Compound, Symmetry, Method, "Sizes of spin moments (with spin-orbit coupling, Ni) [μB]", "Sizes of spin moments (with spin-orbit coupling, Pd) [μB]", "Sizes of spin moments (with spin-orbit coupling, Pt) [μB]", Net spin moment (with spin-orbit coupling) [μB per formula unit]
Ni3Pd2Pt6, P-1, DFT (r2SCAN), 1.09, 0.27, 0.31, 5.38